DFT results

- Zr3HfCN3 in P4/mmm: HSE06 lowest optical phonon at the zone centre (negative if imaginary) 176.0 cm⁻¹
- In$_4$Ni$_3$Pt$_2$ in P3m1: MACE-MPA-0 (machine-learned potential) bulk modulus 99 GPa
- V3TaS2Se4Te2 in P3m1: r2SCAN+D3(BJ) density 6.278 g/cm³, mean distance to the nearest neighbour 2.510 Å, lattice constant a 3.395 Å, lattice constant c 51.36 Å, mean distance from the V site to its 6 nearest neighbours 2.524 Å
- Ag2F3 in R-3c, started as R-3c: HSE06 (remark: doubtful: the run may have ended in a false, metastable or unconverged electronic or spin state) density of states within about 0.2 eV of the Fermi level 0.296 states/eV per atom
- rock-salt YSb, lattice parameters set to USb values: HSE06 computed band gap 0.00 eV
- Zn$_3$Hg$_3$CdTe$_7$ in R3m, (0001) biaxial strain, ε = +2.4%: SG4 volume 32.5 Å³ per atom
- Li2AuSb in F-43m, +1.5% uniaxial strain along [110], other dimensions held: PBEsol mean distance to the nearest neighbour 2.815 Å, shortest distance from Au to its first shell of neighbours 2.811 Å, longest distance from Au to its first shell of neighbours 2.853 Å
- Sc$_2$OS$_2$ in P4/nmm, (001) biaxial strain, ε = +1.2%: HSEsol computed smallest direct gap 0.757 eV
- SnBa in P6$_3$/mmc: HSE12s computed band gap 0.00 eV
- ordered Mg$_{0.25}$Cd$_{0.25}$Hg$_{0.5}$Se in R3m, ordered, space group R3m, 30% unlike pairs: r2SCAN formation energy -0.67 eV per atom
- BaGa2Al2O7 in R32: HSE06 computed smallest direct gap 4.463 eV
- Zr4S2Se5Te in P3m1, -1.5% biaxial strain in the (0001) plane, other dimensions held: SOGGA computed band gap 0.00 eV
- LaSeO in Cmce: evGW0@PBEsol computed band gap 1.71 eV
- SnAl$_2$CaO$_6$ in P$\bar{3}$m1: HSE06+D3 computed smallest direct gap 2.357 eV, shear modulus (Hill average) 66.28 GPa, Young's modulus (Hill average) 176.5 GPa, elastic constant C11 229.2 GPa, elastic constant C12 107.6 GPa, elastic constant C13 170.4 GPa
- Pt$_2$Sn$_2$TiS$_{10}$ in P3m1: PET-OMAD-S (machine-learned potential) (remark: doubtful: it includes the strain energy of another functional's geometry) formation energy -0.61 eV per atom
- CaCu$_2$SiS$_3$Se in Cm: MACE-MPA-0 (machine-learned potential) bulk modulus 60 GPa
- TlGaFe$_6$ in P4/mmm: BEEF-vdW magnetic moment 1.77 μB per atom
- W$_3$NbS$_7$Se in P3m1, (0001) biaxial strain, ε = -0.75%: r2SCAN+D3(BJ) density of states within about 0.4 eV of the Fermi level 0.204 states/eV per atom
- GeSeTe in Immm, at a pressure of 1.5 GPa: rVV10 density of states within about 0.2 eV of the Fermi level 0.363 states/eV per atom
- tetragonal BaTiO3 in P4mm, +3.6% shear strain between [100] and [001]: LDA+U (remark: doubtful) computed smallest direct gap 2.059 eV; vs experimental value: unstrained BaTiO3 (tetragonal, P4mm): smallest direct gap 3.13 eV (single crystal, 298 K, from k^2 extrapolation, optical absorption edge)
- PdMnP in Pmmn, spin spiral with a rotation angle of 90°: PBEsol lattice constant a 3.616 Å, lattice constant b 3.620 Å, lattice constant c 5.860 Å, density 8.329 g/cm³, mean distance to the nearest neighbour 2.267 Å
- AlYCO in P6$_3$mc: SevenNet-l3i5 (machine-learned potential) volume 13.5 Å³ per atom
- wolframite InTaO4 in P2/c: WC hole mass (harmonic mean over directions) 2.016 m_e
- ordered ZnSiSb$_{0.5}$P$_{0.5}$As in C2: PET-OMAD-S (machine-learned potential) bulk modulus 70 GPa